Mg5Zn (space group R32), neutral Zn vacancy, 48-atom cell by HSE (remark: doubtful) => average DOS within approximately ±0.4 eV of the Fermi level 0.290 states/eV per atom
Co2Al (space group I4/mcm) by OFR2 => average DOS within approximately ±0.4 eV of the Fermi level 0.937 states/eV per atom, near-E_F spin polarization -61.14 %, highest spin magnetic moment among all atomic sites 1.368 μ_B
alpha-MoB2 (space group P6/mmm, no. 191), substitutional chlorine on the boron site (Cl_B), 1 in 16 by GGA-PBEsol => average DOS within approximately ±0.4 eV of the Fermi level 0.404 states/eV per atom
HfTaSnSe6 (space group P3m1), Bi substituting for Sn, 1 in 4 by rev-vdW-DF2 => average DOS within approximately ±0.4 eV of the Fermi level 0.347 states/eV per atom
HfNi2Si2 (hafnium nickel silicide) (space group I4/mmm, no. 139) by r2SCAN+rVV10 => average DOS within approximately ±0.4 eV of the Fermi level 0.525 states/eV per atom
Al1 C1 N2 Ti4 (space group P63/mmc, no. 194), substitutional lead on the aluminum site (Pb_Al), 12.5% Pb by OFR2 => average DOS within approximately ±0.4 eV of the Fermi level 0.401 states/eV per atom
Sc4 Se1 Te4 (space group C2/m, no. 12), substitutional bromine on the tellurium site (Br_Te) (5-fold site), 1 in 12 by SOGGA => average DOS within approximately ±0.4 eV of the Fermi level 0.487 states/eV per atom
Hf2FeCo3Ni3 (space group P1) by OFR2 => average DOS within approximately ±0.4 eV of the Fermi level 1.046 states/eV per atom, near-E_F spin polarization -42.00 %, highest spin magnetic moment among all atomic sites 2.280 μ_B
Hf2Ti3Si4 (hafnium titanium silicide) (space group P21/c, no. 14), substitutional aluminum on the silicon site (Al_Si) (next to 3 Hf, 1 Si and 5 Ti), 12.5% Al by r²SCAN => average DOS within approximately ±0.4 eV of the Fermi level 0.615 states/eV per atom
Pd7Au6Sn3 intermetallic (space group P4/mmm, no. 123), neutral tin vacancy defect (Vac_Sn) (next to 4 Au and 8 Pd), 32-atom cell by r²SCAN => average DOS within approximately ±0.4 eV of the Fermi level 0.325 states/eV per atom
MgAgSn intermetallic (space group I4/mmm, no. 139), substitutional copper on the silver site (Cu_Ag), 1 in 10 by r²SCAN => average DOS within approximately ±0.4 eV of the Fermi level 0.347 states/eV per atom
Sc2Pt4AlGe (scandium platinum aluminum germanide) (space group Amm2, no. 38), neutral platinum vacancy defect (Vac_Pt) (next to 1 Al, 2 Ge, 4 Pt and 4 Sc), 24-atom cell by GGA-PBEsol => average DOS within approximately ±0.4 eV of the Fermi level 0.353 states/eV per atom
Sr3AuSn3 intermetallic (space group P-1, no. 2), neutral strontium vacancy defect (Vac_Sr) (7-fold site), 28-atom cell by EV93 => average DOS within approximately ±0.4 eV of the Fermi level 0.402 states/eV per atom
MgY2S3 (space group P-3m1), neutral S vacancy (next to 3 Mg and 3 Y), 24-atom cell by r²SCAN => average DOS within approximately ±0.4 eV of the Fermi level 0.263 states/eV per atom
WIr2Co (space group Amm2) by r²SCAN => average DOS within approximately ±0.4 eV of the Fermi level 0.500 states/eV per atom, near-E_F spin polarization 7.75 %, highest spin magnetic moment among all atomic sites 1.399 μ_B
Nb2 S7 Te1 W2 (space group P3m1, no. 156), neutral interstitial oxygen (O_i), 36-atom cell by r2SCAN+D3(BJ) => average DOS within approximately ±0.4 eV of the Fermi level 0.361 states/eV per atom